Q: What does DFT (r2SCAN) give for an additional B atom in a-Ti₆₀Ni₄₀ (in one cell, at the most stable site, with nearby atoms Ni 1.97, Ni 2.08, Ni 2.13, Ti 2.25, Ti 2.30, Ti 2.31, Ti 2.36, Ti 2.43 Å away) (remark: a learned potential made the glass)?
A: The q_Bader(B) is -1.10 e, the approximate partial molar volume of boron (per atom) is 4.7 Å^3, the ΔM_cell on adding B is 0.74 μ_B and the maximum host-atom displacement d_max (found for nickel) is 0.26 angstrom.